Computed values

r²SCAN+rVV10, with faces that a learned potential relaxed and DFT didn't run on stannite Cu2CdSiTe4 finished: E_form of a 5 nm particle from MLFF-relaxed slabs not re-relaxed in DFT = -0.092 eV/atom
vdW-DF-cx run on tin sesquioxide (No. 148) finished: volume = 17.0 Å³/atom